## LaGe5 (#71)
r2SCAN meta-GGA results
density: 6.56 g/cm^3
decomposition energy ΔE_d (compound minus competing phases): 117 meV/atom
E_coh: 4.15 eV per atom
DOS(E_F): 0.43 per eV per atom

## PtCo2CaO6 (#63)
r2SCAN meta-GGA results
static k value: 9

## RbOCN (#8)
r2SCAN+rVV10 results
calculated band gap: 5.0 eV

## Ba3ZrTi2O9 (P-3m1)
a learned potential, harmonic, on a structure that the potential relaxed and DFT didn't results
frequency of the softest zone-centre optic mode with a machine-learning interatomic potential (negative when imaginary): -145 cm-1
ω_max(Γ) (MLIP, no LO-TO splitting): 798 cm-1
lowest phonon frequency at cell-doubling wavevectors from a machine-learning potential (negative if imaginary): -107 cm-1
imaginary soft-mode frequency from an ML potential (most negative value, 0 if none): -145 cm-1
highest phonon frequency from a machine-learned interatomic potential: 801 cm-1

## HfCuTlS3 (#63)
DD-r2SCANH with spin-orbit coupling results
calculated band gap: 1.8 eV

## RbCsS (#62)
HSE06 hybrid DFT results
calculated minimum direct energy gap: 3.32 eV

## In4HgNi (#65), wavelength: 633, thickness: 10
DFT (PBEsol) results
metric chroma (C*): 1
flat-surface solar absorptance: 29 %
luminous transmittance in daylight (10 nm film): 15 %
spectral width of the hyperbolic region: 0.04 eV
absolute reflectance anisotropy between polarizations at 633 nm: 5 points
average 400–700 nm optical absorption per particle volume for a small spherical nanoparticle in water: 10.3 μm² per μm³

## AgRbSe (#62)
r2SCAN+rVV10 results
E_form: -0.7 eV per atom

## delta-Ti3Hg (Pm-3m)
r2SCAN meta-GGA results
calculated band gap: 0.0 eV

## KPO2F2 (#62), gap: G0W0
the Bethe-Salpeter equation (on r2SCAN's bands) results
E_b^BSE (lowest singlet exciton): 2.007 eV
energy of the first bright exciton relative to the lowest singlet exciton: 47 meV
energy of the first non-dark singlet exciton relative to the lowest singlet: 47 meV
first bright exciton's total oscillator strength: 0.28 per nm³
oscillator strength f of the lowest-energy bright exciton, maximized over light polarization: 0.8 per nm³
energy of the lowest singlet exciton relative to the lowest triplet: 347.2 meV

## BiLiNa2 (#225), temperature: 300
PET-OMAD, anharmonic (SCPH), at 300 K (on a structure that the potential relaxed and DFT didn't) results
volume at 300 K from SCPH with a machine-learned potential: 26.54 Å^3/atom

## Zn3F7 (#65)
r2SCAN+rVV10 results
density: 4.34 g/cm^3
E_coh: 3.39 eV per atom
DOS(E_F): 0.329 per eV per atom

## InGa2Se3 (Cmcm)
r2SCAN+rVV10 results
volume: 26 Å^3/atom

## CsHfReO6 (Imma)
r2SCAN meta-GGA results
E_form: -2.5 eV per atom

## Sb2S2BrCl (#31)
r2SCAN with spin-orbit coupling results
VB-edge spin splitting Δ_v from r2SCAN: 11 meV
r²SCAN spin-splitting energy ΔE at the CBM: 16 meV
r2SCAN VBM valley splitting: 11 meV

## MgZnSbN3 (P21)
r2SCAN+rVV10 results
density: 5.35 g/cm^3
decomposition energy ΔE_d (compound minus competing phases): 17 meV/atom
E_coh: 3.75 eV per atom

## YCaSi2 (#38)
DFT (PBEsol) results
intrinsic resistivity at 300 K: 32 micro-ohm cm

## MgSr2As2 (#36)
HSE06 hybrid DFT results
calculated minimum direct energy gap: 1.88 eV

## CaYS2 (R-3m)
r2SCAN+rVV10, from the optical spectrum results
ħω_p (Drude): 4.74 eV

## PbAl3Te4 (R-3m)
r2SCAN+rVV10 results
volume: 33 Å^3/atom

## InPb2Br5 (#140)
HSE06+D3 results
volume: 31 Å^3/atom

## AgO (F-43m)
r2SCAN meta-GGA results
density: 6.54 g/cm^3
decomposition energy ΔE_d (compound minus competing phases): 357 meV/atom
E_coh: 2.65 eV per atom
DOS(E_F): 0.86 per eV per atom
experiment: AgO (P21/c): density = 7.5 g/cm³ (298 K)

## Bi3Ba4RbO (#140)
r2SCAN+rVV10 results
volume: 38 Å^3/atom

## TaRb3O4 (#5)
r2SCAN, of the electrons alone, at long wavelengths results
refraction index: 1.581
double refraction: 0.021